Compound & Space group & Case & Theory & Result & experiment \\
\hline
yttrium oxide bromide & R$\bar{3}$m & - & HSE06+D3 & computed smallest direct gap 5.411 eV & - \\
chalcopyrite cadmium silicon diarsenide & I$\bar{4}$2d & +4.5% shear strain between [110] and [001] & B3LYP+SOC & computed smallest direct gap 1.142 eV; energy relative to the unstrained cell 7.477 meV/atom; shear stress 2.132 GPa & unstrained CdSiAs2 (chalcopyrite, I-42d): band gap = 1.55 eV \\
MgZn$_5$O$_6$ & P$\bar{3}$m1 & - & HSE06 & computed smallest direct gap 3.118 eV & - \\
LiIn$_3$As$_2$Te$_2$ & P$\bar{4}$m2 & - & HSE12 & computed smallest direct gap 1.396 eV & - \\
Ca2Cu2PAs & P-6m2 & - & HSE06 & computed smallest direct gap 1.406 eV & - \\
BiTaSe4 & I41/a & - & HISS+SOC & computed smallest direct gap 0.889 eV; hole mass (harmonic mean over directions) 0.544 m_e & - \\
In$_2$GaAl$_3$As$_6$ & C222 & - & SOGGA11-X & computed smallest direct gap 3.188 eV & - \\
PbSn2ZnS4 & Cm & - & r²SCAN+SOC & computed smallest direct gap 1.397 eV & - \\